Q: What does r2SCAN give for VNi₃Pt in Cm, no. 8?
A: The zz component of the V electric-field-gradient tensor in its principal axis system is 0.80 ×10²¹ V/m², the quadrupole asymmetry parameter for vanadium is 0.83, the absolute value of the nuclear quadrupole coupling constant of vanadium is 1.01 MHz and the position of the highest-frequency peak in the vanadium NQR spectrum is 0.200 MHz.

Q: What does r2SCAN give for CaYMg₂Au₄ in P4/mmm, no. 123?
A: The zz component of the Ca electric-field-gradient tensor in its principal axis system is 0.20 ×10²¹ V/m², the quadrupole asymmetry parameter for calcium is 0.00, the absolute value of the nuclear quadrupole coupling constant of calcium is 0.198 MHz, the position of the highest-frequency peak in the calcium NQR spectrum is 0.042 MHz, the zz component of the Y electric-field-gradient tensor in its principal axis system is -0.80 ×10²¹ V/m² and the quadrupole asymmetry parameter for yttrium is 0.00.